DFT results

formula  symmetry  case  functional  remark  result
cubic diindium trioxide  -  nearest-neighbor N_O–N_O pair, charge +3, spin 1/2, about C1 symmetry, nucleus: In with 5 O at 2.08 to 2.17 Å, 2.75 Å from the atom with the most spin  PBEsol on HSE06 geometries  -  quadrupole coupling eQVzz/h of ¹¹⁵In 218 MHz; net spin on the atom (in its Voronoi cell) 0.009 electrons
InGaZnO4  P2/m  Ag on Ga's site, Ga and Zn ordered in rows, charge +1, spin 1/2, about Cs symmetry, nucleus: In with 6 O at 2.13 to 2.23 Å, 4.86 Å from the atom with the most spin, mean of 2 alike  DD-PBE0 on HSE06 geometries  the sign means little, as η is near 1  quadrupole coupling eQVzz/h of ¹¹⁵In 158 MHz